Relaxed structures from a DFT study of the gas-phase protolysis Hf(N(CH3)2)3Cp + HCOOH → Hf(N(CH3)2)3(HCOO) + CpH

They can include metastable forms and fragments. Learned potentials proposed many of the starting structures.

A free molecule (7 C, 19 H, 1 Hf, 3 N and 2 O atoms, singlet), relaxed in ωB97X-D3(BJ):
32
pbc="F F F"
Hf -0.295 0.148 0.536
C 2.835 0.02 0.635
H 2.681 1.052 0.285
H 3.422 -0.52 -0.135
H 3.459 0.066 1.549
N 1.562 -0.625 0.895
C 1.725 -1.977 1.395
H 2.24 -2.631 0.664
H 0.749 -2.433 1.623
H 2.315 -1.996 2.333
C -0.216 3.209 -0.506
H 0.721 3.799 -0.525
H -0.844 3.565 -1.346
H -0.742 3.433 0.433
N 0.046 1.792 -0.601
C 0.743 1.414 -1.819
H 1.735 1.9 -1.901
H 0.164 1.668 -2.728
H 0.919 0.32 -1.847
C -1.715 -2.438 -0.266
H -2.801 -2.649 -0.212
H -1.272 -3.15 -0.99
H -1.297 -2.665 0.728
N -1.46 -1.057 -0.634
C -2.058 -0.716 -1.91
H -1.877 0.342 -2.152
H -3.155 -0.873 -1.898
H -1.649 -1.331 -2.736
O -1.186 -0.589 2.487
C -1.501 0.589 2.815
H -2.009 0.775 3.782
O -1.24 1.557 2.045

The products' complex (12 C, 25 H, 1 Hf, 3 N and 2 O atoms, singlet), relaxed in ωB97X-D3(BJ):
43
pbc="F F F"
Hf 0.495 -0.266 0.238
C 2.77 -2.347 0.786
H 1.949 -3.028 0.515
H 3.133 -2.642 1.79
H 3.598 -2.525 0.07
N 2.327 -0.971 0.757
C 3.385 -0.034 1.086
H 4.241 -0.119 0.386
H 3.776 -0.199 2.109
H 3.014 1.003 1.034
C 0.781 2.72 -0.937
H 1.746 3.264 -0.893
H 0.233 3.104 -1.822
H 0.211 2.992 -0.038
N 0.979 1.293 -0.995
C 1.857 0.89 -2.079
H 2.022 -0.202 -2.064
H 1.438 1.142 -3.073
H 2.853 1.369 -2.003
C -0.711 -1.587 -2.366
H -1.812 -1.665 -2.491
H -0.257 -2.381 -2.992
H -0.4 -0.615 -2.778
N -0.319 -1.703 -0.978
C -0.727 -2.967 -0.397
H -1.823 -3.125 -0.47
H -0.468 -3.011 0.674
H -0.239 -3.828 -0.896
C -2.307 1.223 -0.337
H -1.775 1.319 -1.285
C -2.664 2.381 0.557
H -3.294 3.117 0.024
C -3.411 1.724 1.685
H -3.816 2.264 2.544
C -3.49 0.396 1.461
H -3.967 -0.345 2.105
C -2.807 0.082 0.193
H -2.733 -0.915 -0.241
O -0.596 -0.85 2.126
C -0.517 0.326 2.585
H -0.926 0.552 3.588
O 0.029 1.24 1.906
H -1.775 2.926 0.918

The reactants' complex (12 C, 25 H, 1 Hf, 3 N and 2 O atoms, singlet), relaxed in ωB97X-D3(BJ):
43
pbc="F F F"
Hf -0.38 0.154 -0.231
C -0.453 -2.806 -0.57
H -0.456 -2.629 0.519
H 0.365 -3.525 -0.769
H -1.407 -3.303 -0.836
N -0.262 -1.568 -1.307
C -0.238 -1.769 -2.739
H -1.17 -2.248 -3.1
H -0.133 -0.808 -3.265
H 0.603 -2.422 -3.046
C 1.41 1.271 -2.136
H 1.795 0.322 -1.719
H 1.383 1.144 -3.236
H 2.154 2.057 -1.904
N 0.094 1.585 -1.594
C -0.426 2.815 -2.143
H -1.42 3.039 -1.735
H 0.235 3.675 -1.916
H -0.52 2.759 -3.246
C 2.382 -0.87 0.865
H 3.045 -0.936 1.749
H 1.947 -1.866 0.701
H 3.019 -0.621 -0.006
N 1.323 0.115 1.08
C 1.882 1.435 1.374
H 2.546 1.797 0.568
H 1.075 2.175 1.499
H 2.469 1.423 2.313
C -2.177 -0.336 1.423
H -2.048 -1.24 2.019
C -1.708 0.962 1.765
H -1.168 1.221 2.675
C -2.047 1.84 0.709
H -1.811 2.903 0.661
C -2.726 1.088 -0.287
H -3.11 1.471 -1.233
C -2.819 -0.253 0.162
H -3.274 -1.082 -0.38
O -0.021 -2.499 2.822
C 0.274 -1.713 3.701
H 0.17 -1.968 4.779
O 0.732 -0.497 3.529
H 0.87 -0.294 2.488
